Computed values

a-(ZrO₂)₀.₅₂(MgO)₀.₄₈ by r2SCAN with HSE06's shift (remark: a learned potential made the glass) -> calculated E_g (Tauc) 5.28 eV, n (λ = 633 nm) 2.005
a-Si₀.₈Mg₀.₂O₀.₉₁₉N₀.₅₈₇ by r2SCAN with HSE06's shift (remark: a learned potential made the glass) -> calculated E_g (Tauc) 5.35 eV, n (λ = 633 nm) 1.741
a-Ge₂₂S₇₈ by r2SCAN with HSE06's shift (remark: a learned potential made the glass; this method failed a lab check: Tauc gap, between like materials) -> calculated E_g (Tauc) 2.55 eV
amorphous Si94Al6 oxide by r2SCAN with HSE06's shift (remark: a learned potential made the glass) -> calculated E_g (Tauc) 7.57 eV, n (λ = 633 nm) 1.469
a-Si₀.₈₄Al₀.₁₆O₀.₈₀₅N₀.₇₄₃ by r2SCAN with HSE06's shift (remark: a learned potential made the glass) -> calculated E_g (Tauc) 5.29 eV, n (λ = 633 nm) 1.793
a-Sn₁₃Ge₄₈Te₂₃Se₁₆ by r2SCAN with HSE06's shift (remark: a learned potential made the glass; this method failed a lab check: Tauc gap, between like materials) -> calculated E_g (Tauc) 0.416 eV
a-(Al₂O₃)₀.₅₁₅(HfO₂)₀.₂₈₈(TiO₂)₀.₁₉₇ by r2SCAN with HSE06's shift (remark: a learned potential made the glass) -> calculated E_g (Tauc) 4.38 eV, n (λ = 633 nm) 1.880
amorphous Bi44Te56 oxide by r2SCAN with HSE06's shift (remark: a learned potential made the glass) -> calculated E_g (Tauc) 3.48 eV, n (λ = 633 nm) 2.289
a-Ge₁₆Sb₁₈P₁₅Te₅₁ by r2SCAN with HSE06's shift (remark: a learned potential made the glass; this method failed a lab check: Tauc gap, between like materials) -> calculated E_g (Tauc) 0.569 eV
a-(SiO₂)₀.₆₉₉(Y₂O₃)₀.₂₂₇(GeO₂)₀.₀₇₄ by r2SCAN with HSE06's shift (remark: a learned potential made the glass) -> calculated E_g (Tauc) 6.26 eV, n (λ = 633 nm) 1.703
amorphous In2O3-ZnO-SnO2-WO3 (molar ratio 50.4:22.6:13.5:13.5) by r2SCAN with HSE06's shift (remark: a learned potential made the glass) -> calculated E_g (Tauc) 2.64 eV, n (λ = 633 nm) 2.104
a-(SnO₂)₀.₈₃₃(ZnO)₀.₁₂₅(Al₂O₃)₀.₀₄₂ by r2SCAN with HSE06's shift (remark: a learned potential made the glass) -> calculated E_g (Tauc) 2.31 eV, n (λ = 633 nm) 2.056